monoclinic PbZr3O2 (Pc) / r2SCAN+rVV10 (remark: the magnetic order is undecided) / maximum atomic magnetic moment μ_max 0.13 μB / J_s 0.02 T / magnitude of the spin polarization at the Fermi level 12 % / energy by which FM order is favored over the best competing order 3 meV per magnetic atom
monoclinic YCoHfN3 (C2/m) / DFT-r2SCAN / maximum atomic magnetic moment μ_max 2.12 μB / J_s 0.00 T / energy by which FM order is favored over the best competing order -67.5 meV per magnetic atom